First-principles data

At the DD-PBE0 on r2SCAN geometries level, a single Mg impurity atom in glassy SiO2 with 1 OH group to 6 Si (charge state +2, averaged over cells) (remark: not checked against measurements; the glass is a bond-switching model; a lower path may be missing) shows a barrier to migrate 10 Å from its lowest site of 2.06 eV.